Simulation summary

| Formula | Symmetry | Case | Method | Remark | Result |
|---|---|---|---|---|---|
| Co4GaSe8 | F-43m | (001) surface, 5.0 Å film | r2SCAN | - | work function Φ 5.2 eV |
| Ru5Co7 | P-6m2 | - | PBEsol | doubtful | bulk elastic modulus 268 GPa |